Computed values

AM05 run on trigonal ZrTa₂SiC₄ (P3m1) finished: electronic DOS in a window of about ±0.4 eV centered on the Fermi energy = 0.451 states/eV per atom
LDA run on cubic Cr₂₃C₆ (Fm3̄m) finished: electronic DOS in a window of about ±0.4 eV centered on the Fermi energy = 0.812 states/eV per atom